Calculated properties

Within PW91, a free-standing 2D crystal of InAsSTe2 (remark: doubtful: it includes the strain energy of another functional's geometry) is found to have an E_form of -0.1 eV atom⁻¹.
Within PET-OMAD-S (machine-learned potential), Ag6InSn (space group P4/mmm) is found to have an E_form of 0.0 eV atom⁻¹.
Within PBE+U, SrNi2Ge2O7 (space group Cmcm) is found to have an E_form of -2.0 eV atom⁻¹.
ZrWO5 (space group Pmm2) was studied in r2SCAN (remark: doubtful: it includes the strain energy of another functional's geometry), where its E_form equals -2.7 eV atom⁻¹.
Within PBE, TaNb2CN2 (space group P-6m2) (remark: doubtful: it includes the strain energy of another functional's geometry) is found to have an E_form of -0.9 eV atom⁻¹.
Within revPBE, TaWSSe3 (space group P3m1) (remark: doubtful: it includes the strain energy of another functional's geometry) is found to have an E_form of -0.6 eV atom⁻¹.
InGa2As2Bi (space group P3m1) was studied in PBEsol+D3(BJ), where its E_form equals 0.0 eV atom⁻¹.
HfTlAlAs2 (space group P-4m2) was studied in r2SCAN+rVV10 (remark: doubtful: it includes the strain energy of another functional's geometry), where its E_form equals -0.2 eV atom⁻¹.